First-principles data

Compound & Space group & System & Theory & Result \\
\hline
SrCu2GeSb2 & P-3m1 & -1% biaxial strain in the (0001) plane & r2SCAN+SOC & atomic volume 23 A^3/atom \\
HfSiGe2O8 & P-1 & 67% unlike-species pairs, P-1 ordering & HSE06 hybrid DFT & theoretical density 6.904 g/cc; avg. NN distance r_NN 1.841 Å \\